Relaxed structures from a DFT study of interstitial O near the interface of ZrO2/SiO2 on Si(001)

They can include metastable forms and reference structures, such as a clean host or a free molecule. Learned potentials proposed many of the starting structures, and made any amorphous part.

A periodic cell (H4O131Si122Zr33), relaxed in r2SCAN:
290
Lattice="10.8885 0 0 0 10.8885 0 1.0815 -0.3679 38.1182" pbc="T T T"
O 2.864 2.739 0.158
O 8.321 8.121 0.22
Si 4.045 3.862 0.299
Si 9.466 9.275 0.294
Si 1.602 1.741 0.429
Si 2.006 7.049 0.403
Si 4.103 9.391 0.446
Si 7.204 6.977 0.512
Si 7.518 1.804 0.587
Si 9.187 3.584 0.629
Si 2.827 0.058 1.639
Si 0.244 8.15 1.572
Si 8.484 0.026 1.742
Si 5.678 2.784 1.673
Si 3.035 5.464 1.744
Si 8.308 5.39 1.819
Si 5.635 8.197 1.767
Si 0.108 2.765 1.873
Si 4.272 1.384 3.002
Si 9.782 6.798 3.027
Si 1.53 9.537 3.029
Si 1.563 4.16 3.096
Si 7.033 9.577 3.075
Si 9.786 1.301 3.221
Si 6.927 4.107 3.185
Si 4.343 6.808 3.157
Si 5.627 0.031 4.414
Si 2.928 2.742 4.407
Si 2.911 8.193 4.418
Si 8.401 8.17 4.401
Si 8.348 2.71 4.471
Si 0.213 5.491 4.469
Si 0.253 10.84 4.526
Si 5.643 5.469 4.565
Si 1.603 1.377 5.823
Si 6.978 1.367 5.816
Si 4.247 4.085 5.838
Si 9.731 4.096 5.81
Si 1.563 6.848 5.817
Si 7.053 6.84 5.84
Si 4.282 9.548 5.799
Si 9.729 9.502 5.832
Si 2.946 0.022 7.199
Si 8.354 -0.001 7.155
Si 0.209 2.731 7.172
Si 5.631 2.732 7.178
Si 2.902 5.473 7.175
Si 8.388 5.453 7.202
Si 5.656 8.194 7.177
Si 11.086 8.161 7.202
Si 9.709 1.364 8.518
Si 1.553 4.117 8.539
Si 6.993 4.086 8.54
Si 4.285 6.813 8.534
Si 1.561 9.532 8.54
Si 4.306 1.384 8.568
Si 9.736 6.81 8.583
Si 7.017 9.55 8.552
Si 5.68 0.028 9.92
Si 11.047 -0.019 9.876
Si 8.34 2.71 9.898
Si 2.945 2.786 9.89
Si 5.638 5.449 9.906
Si 11.086 5.444 9.937
Si 2.938 8.183 9.902
Si 8.357 8.178 9.928
Si 1.55 1.379 11.13
Si 7.016 1.365 11.338
Si 4.308 4.112 11.326
Si 9.672 4.082 11.254
Si 1.573 6.825 11.271
Si 6.973 6.816 11.276
Si 4.333 9.54 11.251
Si 9.697 9.539 11.318
Si 2.944 0.081 12.47
Si 11.052 2.654 12.497
Si 8.317 5.456 12.634
Si 11.095 8.173 12.638
Si 8.318 -0.035 12.747
Si 5.669 2.737 12.716
Si 2.956 5.524 12.662
Si 5.658 8.184 12.683
Si 1.522 4.049 13.77
Si 1.645 9.603 13.827
Si 4.267 1.319 13.985
Si 9.769 1.322 13.993
Si 9.707 6.814 13.985
Si 6.994 4.125 14.108
Si 4.235 6.932 14.117
Si 6.981 9.486 14.199
Si 2.615 2.522 15.127
Si 10.924 5.19 15.125
Si 0.538 0.185 15.246
Si 8.718 2.966 15.26
Si 3.266 8.792 15.307
Si 5.085 10.413 15.298
Si 5.822 5.777 15.392
Si 8.211 7.856 15.506
O 1.551 1.398 15.649
O 9.843 4.08 15.736
O 7.035 6.775 15.852
H 0.844 5.829 16.186
O 3.037 3.282 16.502
O 8.18 2.182 16.593
H 5.369 -0.039 16.696
O 11.217 10.298 16.681
O 5.048 5.43 16.79
O 2.502 8.707 16.793
O 8.903 8.167 16.969
Si 1.284 9.395 17.648
O 6.434 3.565 17.887
O 9.993 5.96 17.941
Si 2.516 3.388 18.03
Si 7.824 2.747 18.07
O 1.012 4.031 18.094
Si 5.264 4.641 18.178
Si 9.762 7.545 18.211
O 11.21 8.267 18.29
O 9.163 3.548 18.552
O 2.429 1.926 18.699
O 3.787 4.168 18.711
Si 10.445 4.569 18.651
O 1.959 10.258 18.854
O 7.364 1.576 19.064
O 5.909 5.552 19.353
O 8.962 7.702 19.634
Si 2.371 0.681 19.701
O 9.875 0.766 19.863
O 6.418 10.034 19.872
O 8.925 10.543 19.874
Si 7.443 0.387 20.129
O 10.698 4.867 20.211
O 3.644 0.55 20.687
O 1.296 1.014 20.921
Si 6.383 5.194 20.863
O 7.838 4.567 21.141
Si 9.212 8.041 21.207
Si 10.603 1.102 21.305
Zr 5.929 8.792 21.318
O 5.314 4.129 21.502
O 10.475 8.924 21.484
O 7.361 0.927 21.645
O 6.338 6.663 21.568
O 3.285 5.746 21.741
Zr 9.756 4.523 21.864
O 10.233 2.536 21.955
O 4.091 8.232 21.987
O 7.854 8.634 21.995
O 9.331 6.659 22.121
O 2.869 3.138 22.159
Si 3.921 4.35 22.254
O 1.51 7.619 22.296
Si 2.99 7.147 22.478
O 10.394 0.172 22.599
Zr 3.155 1.031 22.602
O 5.366 10.273 22.611
O 11.339 4.883 23.195
Zr 11.51 9.214 23.188
O 2.483 10.031 23.187
Zr 7.593 6.668 23.381
Zr 6.641 0.808 23.531
O 4.908 1.883 23.561
O 1.507 1.765 23.68
O 3.866 4.534 23.911
O 6.476 5.031 23.901
O 8.426 2.032 24.034
O 8.877 4.902 23.994
O 3.343 7.174 24.137
O 5.88 7.633 24.121
Zr 1.826 3.776 24.178
Zr 4.409 9.212 24.177
Zr 10.403 1.485 24.253
Zr 10.456 6.028 24.818
O 11.476 7.84 24.779
O 8.74 7.483 24.853
O 6.244 10.149 24.918
O 10.789 10.535 24.946
O 3.696 0.259 25.126
Zr 7.522 3.632 25.103
Zr 5.033 5.93 25.075
O 11.018 3.146 25.353
O 6.6 1.667 25.557
O 1.41 5.465 25.553
Zr 4.547 2.172 25.697
O 2.717 2.972 25.931
O 5.592 3.987 26.026
Zr 2.152 7.293 26.137
O 3.733 8.742 26.106
O 6.723 6.262 26.419
O 3.786 6.017 26.644
O 8.584 9.785 26.576
O 9.806 6.023 26.708
Zr 6.781 -0.22 26.821
Zr 8.307 7.611 26.861
O 1.491 0.781 27.047
O 9.927 1.445 27.032
O 8.021 3.744 27.011
O 1.331 9.112 27.03
Zr 10.514 10.34 26.963
Zr 3.053 10.46 27.005
Zr 0.994 2.738 27.248
O 4.742 0.897 27.402
O 6.49 8.835 27.667
Zr 6.538 4.915 28.009
O 10.012 8.041 28.078
O 1.881 6.833 28.2
O 7.292 1.132 28.273
O 10.421 3.927 28.308
O 2.311 3.751 28.431
Zr 8.931 2.462 28.499
O 4.942 3.702 28.619
Zr 3.404 5.472 28.645
O 8.063 6.205 28.668
Zr 10.001 5.886 28.854
O 5.247 6.409 28.992
O 2.866 9.646 29.003
Zr 0.893 8.53 29.141
O 10.654 10.367 29.06
Zr 5.629 1.878 29.33
O 0.888 1.912 29.523
O 7.351 3.459 29.527
Zr 5.809 8.349 29.537
O 5.44 10.52 29.806
O 3.738 1.511 30.003
O 11.04 7 30.263
O 9.257 1.85 30.425
Zr 2.362 2.974 30.362
O 2.857 5.124 30.525
O 7.43 8.236 30.541
Zr 3.621 10.366 30.679
Zr 10.916 0.514 30.781
O 9.595 4.649 30.909
O 4.476 8.502 31.088
O 1.02 9.394 31.058
O 5.879 2.501 31.399
Zr 7.957 3.254 31.549
O 1.988 0.909 31.782
O 1.085 3.683 31.881
Si 10.611 4.519 32.149
Si 7.732 8.431 32.117
O 3.563 3.41 32.218
O 7.096 4.954 32.236
Zr 11.195 7.921 32.337
O 2.45 7.236 32.445
O 9.197 7.89 32.4
O 9.896 0.084 32.478
O 7.464 9.976 32.498
Si 4.876 2.615 32.683
Zr 2.558 5.198 32.657
O 7.844 1.729 32.815
O 11.257 5.85 32.784
O 6.542 7.601 32.939
O 3.217 9.866 32.895
Si 8.419 0.258 33.116
O 4.293 1.141 33.071
Si 2.777 0.511 33.171
O 4.764 5.954 33.162
Zr 4.105 7.99 33.176
O 9.79 3.627 33.27
Si 6.413 5.95 33.276
O 5.47 3.327 34.029
O 11.217 8.746 34.148
O 1.946 0.812 34.489
O 2.434 5.222 34.622
O 8.27 0.081 34.738
O 7.224 5.837 34.687
Si 10.005 3.46 34.924
O 3.428 7.625 35.03
O 11.528 2.904 35.273
O 8.81 2.525 35.448
O 9.27 7.483 35.441
O 3.506 2.562 35.516
O 9.664 4.93 35.496
Si 1.976 1.974 35.63
Si 5.133 2.815 35.559
Si 10.762 8.158 35.575
O 6.217 1.587 35.713
Si 8.505 6.071 35.67
Si 2.445 6.468 35.653
Si 7.83 1.261 35.753
O 11.831 7.002 35.943
O 5.452 3.814 36.813
O 10.809 9.238 36.817
O 1.884 1.275 37.091
O 2.87 5.888 37.113
O 7.869 6.008 37.165
O 8.172 0.795 37.252
H 10.755 3.637 37.418
H 5.834 9.595 37.353
O 4.101 7.888 38.086

A periodic cell (H4O131Si122Zr33), relaxed in r2SCAN:
290
Lattice="10.8885 0 0 0 10.8885 0 1.0815 -0.3679 38.1182" pbc="T T T"
O 2.882 2.742 0.219
Si 4.062 3.866 0.282
O 8.344 8.127 0.269
Si 9.489 9.279 0.259
Si 1.614 1.742 0.424
Si 2.029 7.045 0.358
Si 4.136 9.394 0.424
Si 7.223 6.977 0.499
Si 7.541 1.806 0.553
Si 9.219 3.59 0.609
Si 2.858 0.058 1.631
Si 0.275 8.153 1.554
Si 8.512 0.033 1.728
Si 5.709 2.789 1.667
Si 3.055 5.471 1.735
Si 8.338 5.388 1.813
Si 5.661 8.204 1.766
Si 0.126 2.771 1.88
Si 4.305 1.385 2.985
Si 9.817 6.8 3.004
Si 1.559 9.535 3.009
Si 1.594 4.163 3.082
Si 4.367 6.81 3.141
Si 7.067 9.582 3.058
Si 9.807 1.302 3.213
Si 6.958 4.109 3.173
Si 5.662 0.035 4.408
Si 2.962 2.741 4.401
Si 2.94 8.197 4.414
Si 8.436 8.171 4.392
Si 8.377 2.715 4.473
Si 0.243 5.495 4.463
Si 0.285 10.839 4.515
Si 5.672 5.47 4.555
Si 1.636 1.373 5.808
Si 7.011 1.367 5.809
Si 4.285 4.083 5.825
Si 9.766 4.098 5.8
Si 1.599 6.847 5.806
Si 7.088 6.837 5.822
Si 4.317 9.549 5.783
Si 9.768 9.5 5.818
Si 8.393 -0.001 7.149
Si 2.982 0.02 7.195
Si 0.246 2.73 7.166
Si 5.665 2.731 7.18
Si 2.944 5.473 7.169
Si 8.423 5.454 7.198
Si 0.237 8.163 7.2
Si 5.693 8.193 7.169
Si 9.749 1.361 8.508
Si 1.597 4.113 8.521
Si 7.032 4.084 8.532
Si 4.328 6.811 8.524
Si 1.604 9.53 8.535
Si 7.056 9.548 8.533
Si 4.343 1.376 8.563
Si 9.775 6.812 8.571
Si 5.722 0.015 9.922
Si 11.089 -0.018 9.882
Si 8.377 2.702 9.902
Si 2.98 2.781 9.89
Si 5.684 5.448 9.911
Si 11.137 5.444 9.923
Si 2.985 8.181 9.909
Si 8.398 8.185 9.924
Si 1.594 1.374 11.133
Si 9.727 4.082 11.225
Si 7.058 1.346 11.333
Si 4.351 4.102 11.314
Si 1.622 6.817 11.261
Si 7.018 6.829 11.264
Si 4.391 9.52 11.258
Si 9.736 9.543 11.316
Si 3.005 0.085 12.485
Si 11.079 2.649 12.515
Si 8.391 5.47 12.616
Si 11.138 8.168 12.635
Si 5.709 2.72 12.714
Si 3.002 5.511 12.665
Si 5.717 8.166 12.724
Si 8.356 -0.044 12.776
Si 1.563 4.043 13.755
Si 1.702 9.587 13.795
Si 4.322 1.308 14.013
Si 9.792 1.33 14.008
Si 7.063 4.13 14.02
Si 9.769 6.813 13.99
Si 4.284 6.894 14.13
Si 7.033 9.475 14.239
Si 2.642 2.519 15.143
Si 11.011 5.206 15.155
Si 0.57 0.155 15.259
Si 8.736 3.011 15.333
Si 3.321 8.782 15.319
Si 5.889 5.686 15.429
Si 5.153 10.42 15.354
O 1.59 1.365 15.62
Si 8.268 7.82 15.554
O 9.92 4.089 15.673
O 7.071 6.742 15.779
H 0.939 5.838 16.21
O 8.022 2.346 16.541
O 3.025 3.352 16.456
O 11.23 10.178 16.607
H 5.456 -0.038 16.744
O 5.215 5.209 16.793
O 2.532 8.646 16.752
O 8.954 8.036 17.004
Si 1.292 9.297 17.63
O 10.005 5.786 17.91
O 6.244 3.124 17.975
Si 2.548 3.344 18.029
O 1.008 3.882 18.09
Si 5.33 4.4 18.225
Si 9.828 7.364 18.235
O 11.276 8.101 18.202
O 7.792 0.72 18.299
Si 7.728 2.367 18.31
O 2.672 1.821 18.528
O 9.162 3.327 18.506
Si 10.396 4.353 18.65
O 3.769 4.189 18.7
O 1.921 10.216 18.777
O 6.079 5.372 19.28
Si 2.067 0.749 19.577
O 9.098 7.567 19.665
O 6.521 10.068 19.785
Si 7.596 0.529 20.003
O 0.609 1.324 19.961
O 7.365 2.178 20.022
O 10.65 4.736 20.19
O 9.197 0.211 20.334
O 2.969 0.588 20.89
Si 6.34 5.295 20.873
Si 10.355 1.014 21.055
Si 9.334 7.959 21.238
O 7.806 4.87 21.42
O 10.503 8.975 21.425
Zr 6.116 9.223 21.438
O 5.308 4.194 21.509
O 6.216 6.789 21.488
O 3.352 5.845 21.726
O 7.221 0.263 21.81
O 9.988 2.405 21.887
Zr 9.748 4.455 21.876
O 7.956 8.494 21.972
O 4.234 8.396 22.072
O 2.888 3.198 22.214
O 9.557 6.65 22.232
O 1.642 7.747 22.174
Si 3.923 4.426 22.276
O 10.979 0.281 22.373
Si 3.119 7.275 22.433
O 5.003 10.611 22.722
Zr 3.232 1.045 22.816
Zr 0.681 9.24 23.12
O 11.316 4.793 23.168
Zr 7.564 6.604 23.206
O 2.496 10.028 23.432
Zr 6.583 0.872 23.603
O 4.94 2.106 23.727
O 1.599 1.825 23.78
O 3.851 4.658 23.928
O 6.46 5.045 23.942
Zr 10.424 1.558 23.98
O 8.371 2.062 24.004
O 8.871 4.846 23.984
O 3.346 7.246 24.123
O 5.916 7.647 24.118
Zr 1.873 3.832 24.212
Zr 4.414 9.238 24.197
Zr 10.403 6.067 24.72
O 11.442 7.873 24.714
O 10.601 -0.238 24.822
O 8.659 7.425 24.793
O 6.302 10.168 24.87
Zr 7.527 3.653 25.112
Zr 5.056 6.013 25.082
O 3.759 0.368 25.198
O 10.981 3.092 25.321
O 1.352 5.505 25.51
O 6.621 1.687 25.687
Zr 4.566 2.266 25.835
O 2.711 3.046 25.985
O 5.609 4.063 26.081
Zr 2.112 7.332 26.077
O 3.709 8.781 26.119
O 6.668 6.324 26.483
O 9.771 6.039 26.64
O 3.732 6.053 26.622
O 8.582 9.779 26.59
Zr 6.804 -0.18 26.821
Zr 8.288 7.6 26.789
Zr 10.506 10.425 26.866
O 1.464 0.805 26.998
O 8 3.769 27.046
O 1.284 9.151 26.976
Zr 3.045 10.495 26.997
O 9.917 1.477 27.147
Zr 0.924 2.755 27.198
O 4.733 0.903 27.49
O 6.431 8.887 27.67
Zr 6.493 4.922 28.015
O 9.987 7.995 28.077
O 1.818 6.851 28.158
O 7.288 1.11 28.339
O 10.397 3.951 28.312
O 2.239 3.779 28.436
Zr 8.894 2.508 28.527
O 4.891 3.665 28.603
Zr 3.336 5.497 28.595
O 8.045 6.188 28.668
Zr 9.979 5.92 28.803
O 5.188 6.413 28.994
O 2.829 9.649 28.98
O 10.618 10.363 29.02
Zr 0.842 8.552 29.088
Zr 5.601 1.855 29.344
O 0.869 1.904 29.543
Zr 5.771 8.357 29.509
O 7.285 3.457 29.566
O 5.39 10.511 29.859
O 3.702 1.505 30.047
Zr 2.342 2.987 30.337
O 11.015 7.02 30.266
O 9.228 1.863 30.46
O 2.84 5.15 30.518
O 7.386 8.244 30.537
Zr 10.878 0.509 30.742
Zr 3.554 10.354 30.67
O 9.548 4.635 30.939
O 1.012 9.404 31.03
O 4.428 8.487 31.091
O 5.858 2.473 31.438
Zr 7.925 3.246 31.552
O 1.947 0.901 31.812
O 1.069 3.697 31.871
Si 10.588 4.517 32.149
Si 7.701 8.445 32.104
O 3.542 3.426 32.221
O 7.081 4.951 32.269
Zr 11.164 7.92 32.271
O 9.166 7.908 32.406
O 9.88 0.063 32.474
O 2.415 7.247 32.451
O 7.432 9.987 32.508
Zr 2.526 5.211 32.611
Si 4.84 2.618 32.691
O 11.226 5.856 32.783
O 7.844 1.74 32.872
O 6.521 7.612 32.947
O 3.206 9.873 32.92
Si 8.411 0.256 33.108
O 4.247 1.172 33.149
Zr 4.088 7.998 33.135
Si 2.744 0.511 33.182
O 4.745 5.962 33.173
O 9.807 3.622 33.304
Si 6.39 5.964 33.276
O 5.447 3.338 34.041
O 11.22 8.726 34.129
O 1.925 0.808 34.521
O 2.409 5.214 34.61
O 8.276 0.068 34.747
O 7.205 5.856 34.704
Si 10.008 3.463 34.934
O 3.422 7.634 35.037
O 11.525 2.912 35.332
O 8.828 2.522 35.5
Si 5.129 2.811 35.548
O 9.65 4.924 35.533
O 9.272 7.483 35.472
Si 10.775 8.145 35.542
Si 1.971 1.976 35.637
O 3.503 2.559 35.581
Si 2.444 6.468 35.614
Si 7.834 1.257 35.734
O 6.222 1.595 35.737
Si 8.498 6.073 35.657
O 11.837 7.005 35.982
O 5.457 3.813 36.818
O 10.811 9.24 36.801
O 1.883 1.275 37.117
O 2.885 5.882 37.093
O 7.868 6.017 37.174
O 8.163 0.78 37.254
H 5.871 9.599 37.338
H 10.822 3.675 37.427
O 4.136 7.886 38.095

A periodic cell (H4O131Si122Zr33, charge -2), relaxed in r2SCAN:
290
Lattice="10.8885 0 0 0 10.8885 0 1.0815 -0.3679 38.1182" pbc="T T T"
O 2.913 2.714 0.209
Si 4.083 3.851 0.306
O 8.37 8.1 0.267
Si 9.508 9.262 0.287
Si 1.642 1.721 0.443
Si 2.047 7.028 0.383
Si 4.16 9.366 0.437
Si 7.244 6.96 0.528
Si 7.559 1.787 0.58
Si 9.239 3.564 0.63
Si 2.883 0.035 1.629
Si 0.298 8.137 1.557
Si 8.536 0.013 1.736
Si 5.731 2.776 1.672
Si 3.077 5.452 1.74
Si 8.361 5.368 1.819
Si 5.686 8.184 1.778
Si 0.155 2.748 1.886
Si 4.334 1.36 2.989
Si 9.846 6.777 3.011
Si 1.591 9.51 3.015
Si 1.621 4.14 3.093
Si 7.094 9.56 3.07
Si 9.839 1.276 3.219
Si 6.987 4.085 3.183
Si 4.395 6.785 3.151
Si 5.689 0.011 4.403
Si 2.991 2.717 4.392
Si 8.467 8.146 4.385
Si 2.971 8.17 4.408
Si 8.409 2.686 4.464
Si 0.274 5.471 4.458
Si 0.319 10.814 4.51
Si 5.703 5.448 4.554
Si 1.672 1.347 5.805
Si 7.045 1.339 5.804
Si 4.315 4.055 5.821
Si 9.799 4.067 5.794
Si 1.632 6.82 5.801
Si 7.123 6.813 5.822
Si 4.351 9.52 5.781
Si 9.802 9.471 5.814
Si 8.429 -0.031 7.131
Si 0.281 2.701 7.149
Si 3.018 -0.008 7.177
Si 5.702 2.704 7.158
Si 2.975 5.446 7.153
Si 8.459 5.423 7.18
Si 0.272 8.131 7.182
Si 5.729 8.167 7.155
Si 9.788 1.328 8.493
Si 4.383 1.35 8.543
Si 1.63 4.085 8.511
Si 7.071 4.052 8.516
Si 4.367 6.779 8.509
Si 1.644 9.495 8.515
Si 7.1 9.517 8.523
Si 9.815 6.774 8.555
Si 11.131 -0.057 9.843
Si 5.766 -0.005 9.886
Si 8.419 2.672 9.87
Si 3.026 2.756 9.855
Si 5.723 5.415 9.878
Si 11.165 5.406 9.907
Si 3.025 8.147 9.876
Si 8.441 8.141 9.894
Si 1.637 1.344 11.085
Si 9.754 4.041 11.222
Si 1.662 6.779 11.234
Si 7.071 6.776 11.242
Si 4.435 9.499 11.216
Si 7.1 1.326 11.308
Si 4.395 4.073 11.29
Si 9.788 9.493 11.28
Si 3.049 0.055 12.412
Si 11.136 2.608 12.452
Si 8.408 5.414 12.607
Si 3.044 5.477 12.625
Si 5.767 8.142 12.647
Si 11.189 8.126 12.597
Si 8.41 -0.084 12.701
Si 5.756 2.704 12.683
Si 1.617 3.986 13.72
Si 1.757 9.565 13.745
Si 4.361 1.279 13.946
Si 9.856 1.27 13.941
Si 9.821 6.753 13.953
Si 7.077 4.088 14.08
Si 4.341 6.882 14.062
Si 7.106 9.433 14.166
Si 2.701 2.469 15.098
Si 11.033 5.117 15.093
Si 0.633 0.121 15.169
Si 8.794 2.903 15.213
Si 3.402 8.765 15.207
Si 5.211 10.377 15.236
Si 5.902 5.738 15.379
Si 8.34 7.787 15.482
O 1.636 1.335 15.597
O 9.947 3.994 15.656
O 7.133 6.733 15.779
H 0.993 5.738 16.13
O 3.113 3.267 16.44
O 8.227 2.131 16.526
O 11.284 10.164 16.545
H 5.47 -0.088 16.64
O 2.668 8.698 16.682
O 5.125 5.451 16.776
O 9.048 8.028 16.936
Si 1.399 9.303 17.526
O 6.563 3.63 17.793
O 10.133 5.763 17.788
Si 7.871 2.695 18.018
Si 2.64 3.308 18.003
O 1.122 3.912 18.101
Si 9.982 7.345 18.108
O 0.545 8.049 18.054
Si 5.368 4.655 18.176
O 9.254 3.409 18.513
O 2.637 1.819 18.583
Si 10.541 4.427 18.642
O 3.897 4.125 18.654
O 1.955 10.204 18.725
O 7.346 1.533 18.96
O 5.987 5.563 19.351
Si 1.991 0.711 19.574
O 9.364 7.47 19.577
O 11.348 1.167 19.886
O 10.692 4.796 20.183
O 6.491 10.25 20.173
Si 7.362 0.724 20.38
O 8.951 0.392 20.542
O 2.831 0.592 20.916
Si 6.254 5.343 20.944
Si 10.294 1.043 21.104
Si 9.434 7.84 21.162
O 7.786 4.971 21.369
O 5.247 4.174 21.474
O 10.396 9.042 21.452
O 6.843 1.598 21.62
O 7.899 8.042 21.589
O 5.952 6.708 21.721
Zr 6.113 9.057 21.704
O 3.261 5.855 21.754
O 10.021 2.483 21.857
Zr 9.777 4.505 21.902
O 4.127 8.431 22.141
O 2.846 3.216 22.222
O 1.558 7.748 22.232
Si 3.879 4.442 22.28
O 9.712 6.637 22.279
O 10.914 0.317 22.412
Si 3.043 7.282 22.49
Zr 3.195 1.06 22.83
O 4.918 10.662 22.759
O 7.359 10.078 22.895
O 11.324 4.767 23.198
Zr 7.589 6.588 23.215
Zr 11.488 9.262 23.163
O 2.401 10.049 23.443
Zr 6.617 0.868 23.529
O 1.567 1.861 23.813
O 4.807 2.106 23.802
O 3.847 4.686 23.929
O 8.429 2.094 24.047
O 8.865 4.858 23.952
O 6.459 5.049 23.972
Zr 10.419 1.579 24.053
O 5.907 7.694 24.124
O 3.297 7.255 24.177
Zr 1.888 3.836 24.263
Zr 4.3 9.306 24.264
Zr 10.407 6.07 24.729
O 8.651 7.423 24.781
O 11.41 7.89 24.768
O 10.63 -0.222 24.875
Zr 7.512 3.644 25.134
Zr 5.046 6.051 25.082
O 5.943 10.225 25.144
O 3.541 0.394 25.248
O 10.969 3.131 25.376
O 1.342 5.52 25.535
O 6.633 1.712 25.648
Zr 4.553 2.248 25.81
O 2.698 3.064 26.036
O 5.589 4.07 26.113
Zr 2.079 7.352 26.127
O 3.638 8.791 26.192
O 6.645 6.35 26.491
O 8.553 9.79 26.541
O 9.753 6.057 26.648
O 3.725 6.074 26.651
Zr 8.262 7.63 26.788
Zr 6.755 -0.178 26.858
Zr 10.458 10.431 26.907
O 1.239 9.172 27.035
Zr 3.002 10.532 27.044
O 1.409 0.827 27.105
O 7.987 3.793 27.065
O 9.872 1.492 27.167
Zr 0.905 2.775 27.235
O 4.724 0.907 27.503
O 6.505 8.863 27.743
Zr 6.465 4.938 28.014
O 9.949 8.028 28.087
O 1.78 6.855 28.2
O 10.372 3.973 28.345
O 7.25 1.164 28.372
Zr 8.863 2.527 28.549
O 2.213 3.798 28.479
O 4.862 3.696 28.645
Zr 3.318 5.511 28.616
O 8.019 6.205 28.676
Zr 9.951 5.943 28.802
O 5.17 6.425 29.021
O 2.776 9.649 29.048
Zr 11.692 8.574 29.127
O 10.566 10.381 29.069
Zr 5.574 1.891 29.351
Zr 5.789 8.345 29.547
O 11.725 1.932 29.599
O 7.263 3.496 29.59
O 5.38 10.495 29.862
O 3.683 1.504 30.062
O 10.965 7.036 30.291
Zr 2.331 2.993 30.367
O 9.193 1.875 30.489
O 2.837 5.159 30.552
O 7.389 8.217 30.6
Zr 3.562 10.351 30.698
Zr 10.852 0.525 30.78
O 9.527 4.635 30.98
O 4.435 8.485 31.133
O 0.954 9.412 31.077
O 5.836 2.486 31.453
Zr 7.903 3.259 31.569
O 1.937 0.901 31.838
O 1.058 3.702 31.901
Si 10.573 4.513 32.182
Si 7.686 8.448 32.162
O 3.526 3.424 32.257
O 7.067 4.967 32.297
Zr 11.142 7.919 32.306
O 9.856 0.092 32.514
O 2.398 7.251 32.475
O 9.148 7.917 32.483
O 7.411 9.998 32.533
Zr 2.51 5.214 32.635
Si 4.829 2.62 32.716
O 11.21 5.854 32.812
O 7.808 1.754 32.899
O 3.196 9.872 32.948
O 6.504 7.623 33.01
Si 8.383 0.274 33.136
Si 2.737 0.511 33.203
O 4.243 1.167 33.163
O 4.735 5.962 33.207
Zr 4.074 7.997 33.166
O 9.803 3.612 33.337
Si 6.378 5.969 33.317
O 5.444 3.334 34.064
O 11.221 8.725 34.161
O 1.924 0.805 34.545
O 2.401 5.212 34.633
O 7.202 5.848 34.736
O 8.254 0.071 34.77
Si 10.006 3.455 34.967
O 3.408 7.632 35.065
O 11.524 2.903 35.356
O 8.823 2.517 35.528
O 9.269 7.478 35.494
O 3.5 2.563 35.593
Si 5.127 2.814 35.576
O 9.651 4.919 35.558
Si 2.438 6.46 35.645
Si 10.773 8.141 35.574
Si 1.973 1.971 35.665
Si 8.497 6.068 35.689
Si 7.826 1.255 35.769
O 6.215 1.594 35.765
O 11.828 6.991 36.005
O 5.462 3.819 36.834
O 10.818 9.236 36.824
O 1.899 1.26 37.136
O 2.886 5.868 37.113
O 7.87 6.006 37.201
O 8.167 0.765 37.277
H 5.898 9.566 37.349
H 10.834 3.643 37.442
O 4.165 7.857 38.095
